Calculated properties

SevenNet-0+D3(BJ) (machine-learned potential) run on Hf2ZrS6 (space group R-3), +1% biaxial strain in the (0001) plane finished: lowest zone-center optical phonon frequency (negative if imaginary) = 62.66 cm-1
DFT (PBEsol) run on Zr₂Ni intermetallic (space group #140), at 4 GPa (remark: without LO-TO splitting) finished: ω_max(Γ) = 243 cm-1